Calculated properties

When Tl2CaS2 [R-3m] is calculated with r2SCAN+rVV10, the atomic volume is 27.4 A^3/atom.
We ran HSE06 on LiMg2Be8AlN8 [C2/m, No. 12] and found that its atomic volume is 7.2 A^3/atom.
When Nb3V3O8 [P2_1/m, No. 11] is calculated with r2SCAN+U, the atomic volume is 11.2 A^3/atom.
We ran r2SCAN+rVV10 on TlIn3Te5 [R32, No. 155] and found that its atomic volume is 35.7 A^3/atom.
We ran r2SCAN on Cu7Cd6 [I-43m, No. 217] and found that its atomic volume is 15.6 A^3/atom.
We ran r2SCAN+rVV10 on Ge3Te4 [P-3m1, No. 164] (non-spin-polarized) and found that its atomic volume is 27.7 A^3/atom.
When Cd3FeSe4 [Pmm2, No. 25] is calculated with r2SCAN, the atomic volume is 27.1 A^3/atom.
When Mo3N2 [P6_3/mmc, No. 194] is calculated with vdW-DF-cx, the atomic volume is 11.1 A^3/atom.
When HgB2S2 [P-3m1, No. 164] is calculated with r2SCAN+rVV10, the atomic volume is 16.2 A^3/atom.
We ran r2SCAN+rVV10 on Li2Mg4InGa3Al2Te10 [P2, No. 3] and found that its atomic volume is 31.1 A^3/atom.
When LuCdF5 [P21/c] is calculated with PBE0, the atomic volume is 12.6 A^3/atom.
When BaSbO3 [R-3] is calculated with r2SCAN+rVV10, the atomic volume is 15.2 A^3/atom.